According to rVV10, Pb4S3O [No. 6] (remark: doubtful: the cell and its end members may not have kept one structure) has a mixing energy relative to PbO and PbS in the Pbcm structure of 98.65 meV/atom.